compound; system; theory; remark; initial-state O 1s core-level binding energy shift relative to the O average in the defect-free film [eV]; initial-state contribution to the O 1s binding energy shift, referenced to the same atom with no defect present [eV]
a-InGaZnO4 cooled at a rate of 270 × 10¹² K/s; "O atom (bonded to 1 Ga and 2 Zn; to 1 Ga and 3 Zn without the defect; 3.06 Å from the defect) at interstitial H (charge -1; as H on metal; nearest metals Zn at 1.6 Å, In at 2.1 Å, Ga at 2.3 Å, Ga at 2.9 Å and Ga at 3.0 Å)"; r2SCAN meta-GGA; "not checked against measurements; a learned potential made the glass; usually not the lowest form at this charge; without the cell's charged background, about 0.2 eV higher per unit of positive charge; with the core hole its sign may differ"; -0.88; -0.20